Ni2Cu3 (space group C2/m, No. 12), -1% biaxial strain in the (001) plane by revPBE (remark: doubtful) -> electronic density of states near the Fermi level (within about 0.2 eV) 0.752 states/eV per atom
Ge2Ga2Te5 (space group P-3m1, No. 164), -1.2% biaxial strain in the (0001) plane by DFT-LDA (remark: doubtful: the k-mesh, or the interpolation on it, may be too coarse) -> electronic density of states near the Fermi level (within about 0.2 eV) 0.375 states/eV per atom
GeC (space group Fm-3m, No. 225), on the lattice of SiC by DFT-LDA -> electronic density of states near the Fermi level (within about 0.2 eV) 0.256 states/eV per atom, average Fermi velocity 6.573 10⁵ m/s
CaNaO2 (space group P4/mmm, No. 123) by DFT (PBEsol) -> electronic density of states near the Fermi level (within about 0.2 eV) 1.592 states/eV per atom, average Fermi velocity 1.024 10⁵ m/s, G_VRH 34.70 GPa, polycrystalline Young's modulus (Hill) 91.23 GPa, elastic constant C11 131.6 GPa, elastic constant C12 74.63 GPa